| Formula | Space group | Functional | Result |
|---|---|---|---|
| GaHgAgSe₃ | Cc | r2SCAN+rVV10 | net magnetic moment μ 0.00 μ_B/atom |
| BiLaS₂Cl₂ | Pmn2₁ | HSE06 | theoretical bandgap 2.44 eV |